First-principles data

DFT-PBEsol gives MnFePd (space group I4mm) (remark: not the ground state; doubtful: the cells may be in different spin or electronic states, so their differences needn't come from the stated change) a lowest optical phonon at the zone centre (negative if imaginary) of 137.7 cm⁻¹.